Computed values

Compound; Case; Functional; Remark; Result
pseudomorphic Zn on Fe(100); -; r2SCAN+rVV10; -; film strain from lattice misfit, fcc (100) at the same volume per atom as the unstrained state (positive for tension) 5.0 %
elementary step SiICH3* + * → SiCH3* + I* on C54-TiSi2(111) with Si termination; -; r2SCAN+rVV10//rev-vdW-DF2; not checked against measurements; surface reaction energy ΔE, each adsorbate in its own cell -0.07 eV
the reaction Ta(NH)Br* → Ta(NH)* + Br* on N-terminated ε-TaN(10-11); -; harmonic transition-state theory on rev-vdW-DF2; this method missed its lab check on barriers; "log10 kf(200 °C) in s⁻¹ 7.5; log10 kf(300 °C) in s⁻¹ 8.3; log10 kf(400 °C) in s⁻¹ 8.9; log10 of the backward rate constant in site⁻¹ s⁻¹ at 300 °C and unit coverages 9.7"
bare W(110); "H2 adsorbed on a full inhibitor layer of butanal (bound by butanal → C4H7O* + ½ H2; 4.0 per nm²), 1.48 nm² cell"; rev-vdW-DF2//r2SCAN+rVV10; r2SCAN+rVV10 missed its lab check on layers' densities and losses; molecular adsorption energy (negative if bound) -0.05 eV